First-principles data

1. Sr2TiO(PO4)2 (Cc), interstitial Sr: r2SCAN with HSE06 band edges (remark: further charges may be stable) zero phonon line (hole capture at charge +1) 3.16 eV, relaxation energy (hole capture at charge +1) 0.97 eV, mean phonon energy (hole capture at charge +1) 89 meV, lower bound on the Huang Rhys factor (hole capture at charge +1) 10.9, classical barrier to nonradiative capture (hole capture at charge +1) 1.22 eV, emission peak if radiative (hole capture at charge +1) 2.18 eV
2. breyite (CaSiO<sub>3</sub>) (P-1), O<sub>i</sub>: DD-RSH-CAM zero phonon line (hole capture at charge -1) 4.54 eV, relaxation energy (hole capture at charge -1) 4.56 eV
3. ScI3 (R-3), V on Sc's site: r2SCAN+rVV10 with HSE06 band edges zero phonon line (electron capture at charge 0) 1.57 eV, relaxation energy (electron capture at charge 0) 0.28 eV, mean phonon energy (electron capture at charge 0) 20 meV, lower bound on the Huang Rhys factor (electron capture at charge 0) 13.9, classical barrier to nonradiative capture (electron capture at charge 0) 1.47 eV, emission peak if radiative (electron capture at charge 0) 1.29 eV
4. Nd(SO4)(OH) (P21/c), Nd vacancy: r2SCAN with HSE06 band edges zero phonon line (electron capture at charge -1) 4.54 eV, relaxation energy (electron capture at charge -1) 4.41 eV
5. wurtzite BeSe (P6<sub>3</sub>mc), Li<sub>Be</sub>: r2SCAN with HSE06 band edges (remark: further charges may be stable) zero phonon line (electron capture at charge 0) 3.90 eV
6. α-quartz SiO<sub>2</sub>, O<sub>i</sub>: r2SCAN with HSE06 band edges zero phonon line (hole capture at charge -1) 3.95 eV, relaxation energy (hole capture at charge -1) 2.69 eV, emission peak if radiative (hole capture at charge -1) 1.26 eV, emission width at 300 K (hole capture at charge -1) 0.95 eV
7. tetragonal MoCdTeO<sub>6</sub> (P-42<sub>1</sub>m), V<sub>O</sub>, 4e Wyckoff site, (x, y, z) = (0.18, 0.68, 0.43): r2SCAN+rVV10 with HSE06 band edges zero phonon line (hole capture at charge +1) 2.57 eV, relaxation energy (hole capture at charge +1) 1.14 eV, mean phonon energy (hole capture at charge +1) 71 meV, lower bound on the Huang Rhys factor (hole capture at charge +1) 16.1, classical barrier to nonradiative capture (hole capture at charge +1) 0.44 eV, emission peak if radiative (hole capture at charge +1) 1.42 eV
8. BaThBr6 (Pmma), K on Ba's site: r2SCAN+rVV10 with HSE06 band edges (remark: further charges may be stable) zero phonon line (electron capture at charge 0) 3.06 eV, relaxation energy (electron capture at charge 0) 1.12 eV, mean phonon energy (electron capture at charge 0) 16 meV, lower bound on the Huang Rhys factor (electron capture at charge 0) 67.8, classical barrier to nonradiative capture (electron capture at charge 0) 0.85 eV, emission peak if radiative (electron capture at charge 0) 1.95 eV
9. orthorhombic SnCa<sub>2</sub>O<sub>4</sub> (Pbam), Sn<sub>i</sub>: r2SCAN with HSE06 band edges zero phonon line (hole capture at charge +3) 2.51 eV, relaxation energy (hole capture at charge +3) 1.57 eV, mean phonon energy (hole capture at charge +3) 50 meV, lower bound on the Huang Rhys factor (hole capture at charge +3) 31.2, classical barrier to nonradiative capture (hole capture at charge +3) 0.14 eV, emission peak if radiative (hole capture at charge +3) 0.95 eV
10. orthorhombic TaCuRb<sub>2</sub>Se<sub>4</sub> (Fddd), W<sub>Ta</sub>: r2SCAN+rVV10 with HSE06 band edges zero phonon line (hole capture at charge 0) 1.51 eV, relaxation energy (hole capture at charge 0) 0.23 eV, mean phonon energy (hole capture at charge 0) 25 meV, lower bound on the Huang Rhys factor (hole capture at charge 0) 9.5, classical barrier to nonradiative capture (hole capture at charge 0) 1.74 eV, emission peak if radiative (hole capture at charge 0) 1.28 eV
11. orthorhombic ZnSiN<sub>2</sub>, C<sub>N</sub>, Wyck. 4a, frac. coords. 0.11 0.15 0.41: HSE06 zero phonon line (electron capture at charge 0) 3.15 eV, relaxation energy (electron capture at charge 0) 0.69 eV, mean phonon energy (electron capture at charge 0) 77 meV, lower bound on the Huang Rhys factor (electron capture at charge 0) 9.0, classical barrier to nonradiative capture (electron capture at charge 0) 2.17 eV, emission peak if radiative (electron capture at charge 0) 2.45 eV
12. cubic Sc<sub>4</sub>C<sub>3</sub> (I-43d), Co<sub>Sc</sub>: r2SCAN with HSE06 band edges (remark: further charges may be stable) zero phonon line (electron capture at charge -1) 0.64 eV, relaxation energy (electron capture at charge -1) 0.16 eV, mean phonon energy (electron capture at charge -1) 48 meV, lower bound on the Huang Rhys factor (electron capture at charge -1) 3.3, classical barrier to nonradiative capture (electron capture at charge -1) 0.38 eV, emission peak if radiative (electron capture at charge -1) 0.49 eV
13. monoclinic TaKS<sub>5</sub> (P2<sub>1</sub>/c), V<sub>Ta</sub>, 4e Wyckoff site, (x, y, z) = (0.04, 0.07, 0.74): r2SCAN with HSE06 band edges (remark: further charges may be stable) zero phonon line (electron capture at charge +1) 1.78 eV, relaxation energy (electron capture at charge +1) 0.79 eV, mean phonon energy (electron capture at charge +1) 25 meV, lower bound on the Huang Rhys factor (electron capture at charge +1) 30.9, classical barrier to nonradiative capture (electron capture at charge +1) 0.32 eV, emission peak if radiative (electron capture at charge +1) 1.00 eV
14. stannite ZnCu<sub>2</sub>SiTe<sub>4</sub>, P<sub>Si</sub>: HSE06 zero phonon line (electron capture at charge +1) 0.68 eV, relaxation energy (electron capture at charge +1) 0.16 eV, mean phonon energy (electron capture at charge +1) 19 meV, lower bound on the Huang Rhys factor (electron capture at charge +1) 8.6, classical barrier to nonradiative capture (electron capture at charge +1) 0.43 eV, emission peak if radiative (electron capture at charge +1) 0.52 eV
15. trigonal ordered Mg<sub>0.5</sub>Zn<sub>0.5</sub>O (P3m1), Li<sub>Mg</sub>: r2SCAN with HSE06 band edges (remark: further charges may be stable) zero phonon line (electron capture at charge 0) 2.57 eV, relaxation energy (electron capture at charge 0) 0.78 eV, mean phonon energy (electron capture at charge 0) 53 meV, lower bound on the Huang Rhys factor (electron capture at charge 0) 14.7, classical barrier to nonradiative capture (electron capture at charge 0) 1.04 eV, emission peak if radiative (electron capture at charge 0) 1.79 eV
16. monoclinic sodium hexafluoroscandate, S substitutional on F (SF), 4e (0.25, 0.71, 0.42): r2SCAN with HSE06 band edges (remark: further charges may be stable) zero phonon line (hole capture at charge -1) 4.97 eV, relaxation energy (hole capture at charge -1) 1.71 eV, mean phonon energy (hole capture at charge -1) 46 meV, lower bound on the Huang Rhys factor (hole capture at charge -1) 36.9, classical barrier to nonradiative capture (hole capture at charge -1) 1.55 eV, emission peak if radiative (hole capture at charge -1) 3.26 eV
17. monoclinic LiC<sub>2</sub>O<sub>2</sub> (C2/m), H<sub>i</sub>: r2SCAN with HSE06 band edges zero phonon line (electron capture at charge 0) 1.98 eV, relaxation energy (electron capture at charge 0) 0.84 eV, mean phonon energy (electron capture at charge 0) 139 meV, lower bound on the Huang Rhys factor (electron capture at charge 0) 6.1, classical barrier to nonradiative capture (electron capture at charge 0) 0.38 eV, emission peak if radiative (electron capture at charge 0) 1.14 eV
18. tetragonal ordered Mg<sub>0.5</sub>Zn<sub>0.5</sub>S (P-4m2), V<sub>Zn</sub>: r2SCAN with HSE06 band edges (remark: further charges may be stable) zero phonon line (electron capture at charge -1) 1.86 eV, relaxation energy (electron capture at charge -1) 0.54 eV, mean phonon energy (electron capture at charge -1) 32 meV, lower bound on the Huang Rhys factor (electron capture at charge -1) 16.8, classical barrier to nonradiative capture (electron capture at charge -1) 0.80 eV, emission peak if radiative (electron capture at charge -1) 1.32 eV
19. rock-salt MgSe (Fm-3m), Al on Mg's site: r2SCAN with HSE06 band edges zero phonon line (hole capture at charge 0) 2.47 eV, relaxation energy (hole capture at charge 0) 0.55 eV, mean phonon energy (hole capture at charge 0) 24 meV, lower bound on the Huang Rhys factor (hole capture at charge 0) 22.6, classical barrier to nonradiative capture (hole capture at charge 0) 1.68 eV, emission peak if radiative (hole capture at charge 0) 1.92 eV
20. YF3 (P63/m), interstitial F: r2SCAN with HSE06 band edges zero phonon line (electron capture at charge 0) 6.21 eV, relaxation energy (electron capture at charge 0) 2.40 eV, mean phonon energy (electron capture at charge 0) 39 meV, lower bound on the Huang Rhys factor (electron capture at charge 0) 62.1, classical barrier to nonradiative capture (electron capture at charge 0) 1.52 eV, emission peak if radiative (electron capture at charge 0) 3.81 eV
21. triclinic C<sub>14</sub>H<sub>13</sub>N<sub>5</sub>O<sub>5</sub> (P-1), V<sub>H</sub>, Wyckoff site 2i, x = 0.32, y = 0.48, z = 0.48: r2SCAN+rVV10 with HSE06 band edges (remark: further charges may be stable) zero phonon line (electron capture at charge +1) 1.72 eV, relaxation energy (electron capture at charge +1) 0.42 eV, mean phonon energy (electron capture at charge +1) 135 meV, classical barrier to nonradiative capture (electron capture at charge +1) 1.02 eV, emission peak if radiative (electron capture at charge +1) 1.31 eV, emission width at 300 K (electron capture at charge +1) 0.56 eV
22. anhydrite (CaSO4) (Cmcm), Na on Ca's site: r2SCAN with HSE06 band edges (remark: further charges may be stable) zero phonon line (electron capture at charge 0) 6.39 eV, relaxation energy (electron capture at charge 0) 1.38 eV, mean phonon energy (electron capture at charge 0) 80 meV, lower bound on the Huang Rhys factor (electron capture at charge 0) 17.3, classical barrier to nonradiative capture (electron capture at charge 0) 4.53 eV, emission peak if radiative (electron capture at charge 0) 5.00 eV
23. rutile SnO<sub>2</sub> (P4<sub>2</sub>/mnm), N<sub>O</sub>: r2SCAN with HSE06 band edges (remark: further charges may be stable) zero phonon line (hole capture at charge -1) 2.54 eV, relaxation energy (hole capture at charge -1) 0.90 eV, mean phonon energy (hole capture at charge -1) 54 meV, lower bound on the Huang Rhys factor (hole capture at charge -1) 16.7, classical barrier to nonradiative capture (hole capture at charge -1) 0.75 eV, emission peak if radiative (hole capture at charge -1) 1.64 eV
24. NaCl-type LiH, Cu<sub>Li</sub>: r2SCAN with HSE06 band edges zero phonon line (electron capture at charge +1) 2.40 eV, relaxation energy (electron capture at charge +1) 0.85 eV, mean phonon energy (electron capture at charge +1) 129 meV, lower bound on the Huang Rhys factor (electron capture at charge +1) 6.6, classical barrier to nonradiative capture (electron capture at charge +1) 0.70 eV, emission peak if radiative (electron capture at charge +1) 1.55 eV